First-principles data

compound	system	functional	shortest Cr–B separation, defect charge +2 [Å]	shortest Cr–B separation, defect charge +1 [Å]	shortest Cr–B separation, defect charge 0 [Å]
cubic boron monoarsenide	interstitial Cr (Crᵢ)	DFT-HSE06	2.15	2.16	2.06